## TiSi2O6 in No. 21, on the lattice of SnSi2O6
HSE03 results
computed smallest direct gap: 5.641 eV

## InBN2 in No. 156
WC results
computed smallest direct gap: 0.919 eV

## CuAu-ordered GaAs0.5Sb0.5
r²SCAN results
computed smallest direct gap: 0.231 eV
experiment: GaAs0.5Sb0.5 (alloy, F-43m): band gap = 0.81 eV

## Sr2OCl2 in No. 65, at 1.5 GPa
revPBE results
computed smallest direct gap: 3.875 eV